DFT results

compound; symmetry; method; nearest neighbours (Au–Bi) [Å]; nearest neighbours (Bi–Se) [Å]
AuBi2Se; #166; r2SCAN+rVV10; 2.90; 3.06